Computed values

| compound | symmetry | system | theory | remark | result |
|---|---|---|---|---|---|
| SiO₂ with an underlying Si₃N₄ layer | - | N atom (bonded to 3 Si at 1.67 to 1.75 Å; bonded to the added Si; 6.4 Å into the amorphous Si3N4 from the other interface) at interstitial Si (charge +2; 6.8 Å into the amorphous Si3N4 from the interface) in a stack | HSE06 ΔSCF | atoms' shifts narrowly missed their lab check; one small model of the interface; includes a wider rearrangement of the stack; a bond of the stack has broken; not converged with the cell's size | N 1s core-level shift (CLS) referenced to the same atom in the defect-free cell 0.58 eV |
| NiSi(010) (clean surface, Pnma indexing, b = shortest axis) | - | N atom (bonded to 2 C and Ta; N-C 1.45 Å, N-Ta 1.94 Å; one of 2 alike) of intact adsorbed Ta(NMe2)5, θ = 0.44 nm⁻² | RPBE ΔSCF on r2SCAN+rVV10 geometries | not checked against measurements; the thin slab distorts; the surface is metastable, as it has a lower form; at best metastable, as a reacted form is lower; a charge-transfer final state, so the main line may lie higher | core-level N 1s binding-energy shift (relative to N bonded to 2 C and Ta in gaseous Ta(NMe2)5, a mean over 5 such atoms, after adding the adsorbate-free surface's work function) 0.99 eV |
| hydroxylated m-HfO₂(1̄11) surface with terminal OH, bridging OH and H₂O coverages of 2.3, 2.3 and 2.3 nm⁻² | - | N atom (bonded to 2 C and Hf; one of 3 alike) of intact adsorbed Hf(NEtMe)4, θ = 0.76 nm⁻² | PBEsol ΔSCF on r2SCAN+rVV10 geometries | not checked against measurements; at best metastable, as a reacted form is lower; a bond of the surface opens | N 1s core-electron binding energy (CEBE) relative to that of N with 2 C and one Hf as bonded neighbors in the free TEMAH molecule -0.64 eV |
| β-Si3N4(0001) with 6.0 NH2 and 6.0 NH per nm² | - | N atom (in C2H10N3Si; bonded to H, N and Si) of the adsorbed product of the step N-SiH(NMe2)2* + N2H4 → N-SiH(NMe2)(NHNH2)* + HNMe2 (earlier: SiH(NMe2)3 binds at N-H and loses NMe2 as HNMe2), coverage 0.67 per nm² | r2SCAN ΔSCF on r2SCAN+rVV10 geometries | not checked against measurements; the product may have lower forms | N 1s XPS chemical shift referenced to the N atom bonded to N and 2 H in the free N₂H₄ molecule -2.75 eV; ΔBE_initial-state(N 1s) vs. N bonded to 2 H and N in N₂H₄(g) -0.73 eV; core-hole screening contribution to the N 1s binding energy shift with respect to N bound to 2 H and another N in gaseous N₂H₄ -2.02 eV |
| OH-terminated anatase TiO₂(001) (4.7 terminal OH nm⁻²) | - | N atom (in C8H25N4Ti; bonded to H, 2 C and Ti; donating an H bond to O) of reacted Ti(NMe2)4 (turned into C8H25N4Ti (with H from the slab, on O)), θ = 0.78 nm⁻² | PBEsol ΔSCF on r2SCAN+rVV10 geometries | not checked against measurements; the real surface's full reconstruction is left out; other products may be lower | N 1s core-electron binding energy shift ΔCEBE relative to N with 2 C and Ti as bonded neighbours in Ti(NMe2)4 vapour 2.63 eV |
| Si₀.₅Ge₀.₅(100)-2×1 with 1 ML of H (one on every dimer atom) | - | N atom (bonded to H, and to Si of the surface) of intact adsorbed NH, θ = 0.82 nm⁻² | PBEsol ΔSCF on r2SCAN+rVV10 geometries | not checked against measurements; one random arrangement of the alloy; at best metastable, as a reacted form is lower; a bond of the surface opens | ΔBE(N 1s) vs. gas-phase NH₃ (reference N bonded to 3 H) -4.84 eV |
| wurtzite AlN | P63mc | Hf on Al's site next to interstitial H, charge 0, atom: N with 4 Al at 1.91 to 1.94 Å, 3.0 Å from the defect | HSE06 ΔSCF on r2SCAN geometries | such values missed their lab check | N 1s core-level binding energy shift from the defect-free crystal 0.32 eV |
| bare Co(0001) | - | N atom (bonded to H and 2 C, and to Co of the surface) of intact adsorbed HNMe2, coverage 1.19 per nm² | RPBE ΔSCF on r2SCAN+rVV10 geometries | not checked against measurements | core-level N 1s binding-energy shift (relative to N bonded to H and 2 C in gaseous HNMe2, after adding the adsorbate-free surface's work function) -0.18 eV |
| pseudomorphic Al₀.₂₅Ga₀.₇₅N/GaN(0001) | - | N atom (bonded to 1 Al at 1.89 Å and 3 Ga at 1.93 to 1.98 Å; 3.2 Å from the defect's centre; 1.0 Å into the Al0.25Ga0.75N from the interface at the Ga face (0001) of GaN) at an N vacancy (charge -1; 1.0 Å into the Al0.25Ga0.75N from the interface at the Ga face (0001) of GaN) in a stack | HSE06 ΔSCF | atoms' shifts narrowly missed their lab check; one small model of the interface; the alloy is an ordered stand-in; includes this model's interface dipole | ΔEB(N 1s) with respect to the mean EB inside the GaN without the defect -0.65 eV |
| adsorbate-free Mo(110) | - | N atom (in C8H21N2Si; bonded to H, C and Si, and to Mo of the surface; one of 2 alike) of reacted SiH2(NHtBu)2 (split into C8H21N2Si (on Mo) and H (on Mo)), θ = 0.65 nm⁻² | r2SCAN ΔSCF on r2SCAN+rVV10 geometries | not checked against measurements; other products may be lower | core-level N 1s binding-energy shift (relative to N bonded to H, C and Si in gaseous SiH2(NHtBu)2, after adding the adsorbate-free surface's work function) -0.32 eV; initial-state part of the N 1s shift (relative to N bonded to H, C and Si in gaseous SiH2(NHtBu)2, after adding the adsorbate-free surface's work function) 2.34 eV; final-state (screening) part of the N 1s shift (relative to N bonded to H, C and Si in gaseous SiH2(NHtBu)2, after adding the adsorbate-free surface's work function) -2.66 eV |
| hydroxylated monoclinic ZrO2(-111), with 4.5 bridging OH per nm² | - | N atom (bonded to 2 C and Hf) of intact adsorbed HfCp(NMe2)3, coverage 0.75 per nm² | r2SCAN ΔSCF on r2SCAN+rVV10 geometries | not checked against measurements; partly dissociated, with a bond stretched by over 18%; at best metastable, as a reacted form is lower; a bond of the surface opens | core-level N 1s binding-energy shift relative to N bonded to 2 C and Hf in gaseous HfCp(NMe2)3, a mean over 3 such atoms -1.03 eV; initial-state N 1s binding energy shift vs. N bonded to 2 C and Hf in gas-phase HfCp(NMe2)3, mean of 3 such atoms -0.12 eV; screening part of the nitrogen 1s chemical shift, ref. N bound to 2 C and Hf in gaseous (C5H5)Hf(NMe2)3, averaged over 3 such atoms -0.91 eV |
| Y₂O₃(111) (bixbyite, hydroxylated, bridging OH: 3.1 nm⁻²) | - | N atom (in C6H18N3Ti; bonded to 2 C and Ti, and to Y of the surface; one of 2 alike) of the adsorbed product of the step O-H* + Ti(NMe2)4 → O-Ti(NMe2)3* + HNMe2, θ = 0.52 nm⁻² | PBEsol ΔSCF on r2SCAN+rVV10 geometries | not checked against measurements; the product may have lower forms | N 1s core-electron binding energy shift ΔCEBE relative to N with 2 C and Ti as bonded neighbours in Ti(NMe2)4 vapour -0.61 eV |